MnMo5Ru2C4N4 (P3m1, trigonal) (small pair separation) was studied in r²SCAN+SOC, where its density of states N(E) averaged over approximately E_F ± 0.4 eV equals 0.528 states/eV per atom.
Within HSE06 hybrid DFT, Cd substituting for Tl in RbTlI2 (R-3m) (1 in 7) is found to have an a of 5.129 angstrom, a lattice parameter c of 25.10 angstrom, an average of the 6 shortest interatomic distances from the doping site of 3.446 angstrom and a relative change in volume per atom of -1.282 %.
Within DFT-LDA, the (001) Bi2O2Se surface (C2/c, monoclinic) (8.6 Å thin film) is found to have an electron affinity of 4.33 eV.
Within r2SCAN meta-GGA, the (10-10) surface of Ni2AgIn2 (P-3m1) (11.2 Å film) (remark: doubtful: the cell's symmetry or starting geometry may have kept it from a lower structure) is found to have a surface energy σ of 1.36 J m-2.
Within HSE06 hybrid DFT, Ti3Rh (Cmcm, orthorhombic) is found to have a density of states N(E) averaged over approximately E_F ± 0.2 eV of 0.419 states/eV per atom.
Within r2SCAN meta-GGA, a neutral vacant phosphorus site in Fr2GeP2 (Ibam, orthorhombic) (30-site supercell) is found to have a total spin magnetic moment of the cell of 1 μB and a largest atomic spin magnetic moment of 0.164 μB.
Within HSE06 hybrid DFT, LuScCF2 (C2/m, monoclinic) is found to have an average nearest-neighbor distance around Sc (CN = 6) of 2.263 angstrom and an average nearest-neighbor distance around Lu (CN = 6) of 2.356 angstrom.
the (110) VNi2Al3 surface (P4/mmm, tetragonal) (5.9 Å thin film) was studied in DFT (PBEsol) (remark: doubtful), where its net magnetization equals 0.16 μB per atom.